First-principles data

According to r2SCAN+D3(BJ), BCl (P4_2/nmc) has a lowest optical-branch frequency at the BZ center (negative for an imaginary mode) of 34.85 cm-1.
At the GGA-PBEsol level, W2V2Si3Ge (Pm) shows a lowest optical-branch frequency at the BZ center (negative for an imaginary mode) of 76.71 cm-1, a λ_e-ph of 0.361 and an electronic mean free path at T = 300 K of 5.400 nm.
According to r²SCAN, TaW4 (R-3m) (+2% equibiaxial strain in (11-20), other strain components zero) has a lowest optical-branch frequency at the BZ center (negative for an imaginary mode) of 154.2 cm-1.
At the AM05 level, SrN6 (Fddd) (under an applied pressure of 7.5 GPa) shows a lowest optical-branch frequency at the BZ center (negative for an imaginary mode) of -55.86 cm-1.
According to GGA-PBEsol, ZrMoC2 (R3m) has a lowest optical-branch frequency at the BZ center (negative for an imaginary mode) of 59.31 cm-1.
At the rev-vdW-DF2 level, Sb4GaNAs4 (I-4) shows a lowest optical-branch frequency at the BZ center (negative for an imaginary mode) of 60.45 cm-1.
At the GGA-PBEsol level, Zr4NiCu (Cmmm) (same cell size and shape as Zr4PdCu) shows a lowest optical-branch frequency at the BZ center (negative for an imaginary mode) of 45.05 cm-1.
At the r²SCAN level, Ta5V (P4/mmm) (-1.5% uniaxial strain along [110]) shows a lowest optical-branch frequency at the BZ center (negative for an imaginary mode) of 53.70 cm-1.
At the r²SCAN level, FeGe2 (I4/mcm) (at 6 GPa) shows a lowest optical-branch frequency at the BZ center (negative for an imaginary mode) of 144.4 cm-1.
According to HSE, MnCo2Sn (Fm-3m) (-1.5% uniaxial strain along [110]) (remark: doubtful) has a lowest optical-branch frequency at the BZ center (negative for an imaginary mode) of 150.7 cm-1.
At the GGA-PBEsol level, KLiO (Cmce) (+2.25% shear, axes [100] and [010]) (remark: doubtful: the cell may not be fully relaxed) shows a lowest optical-branch frequency at the BZ center (negative for an imaginary mode) of -28.81 cm-1.
According to MACE-MPA-0 (machine-learned potential), LaYCu2O2Te2 (P4mm) has a lowest optical-branch frequency at the BZ center (negative for an imaginary mode) of 50.29 cm-1.
At the GGA-PBEsol level, La2ZnCu3 (Pmm2) shows a lowest optical-branch frequency at the BZ center (negative for an imaginary mode) of 67.92 cm-1.
According to GGA-PBEsol, Sc4Au3 (R-3m) has a lowest optical-branch frequency at the BZ center (negative for an imaginary mode) of 53.44 cm-1, an e-ph resistivity at 300 K (I ∥ ab) of 115.8 μΩ·cm, a phonon-induced electrical resistivity in the c direction at 300 K of 161.1 μΩ·cm, a λ_e-ph of 0.720 and an electronic mean free path at T = 300 K of 1.554 nm.
At the GGA-PBEsol level, Zn3CdSSe2Te (P1) shows a lowest optical-branch frequency at the BZ center (negative for an imaginary mode) of 56.42 cm-1.
At the CHGNet 0.3.0 (machine-learned potential) level, Fe2Al3Ga (C2) (+1% equibiaxial strain in (001), other strain components zero) shows a lowest optical-branch frequency at the BZ center (negative for an imaginary mode) of 46.12 cm-1.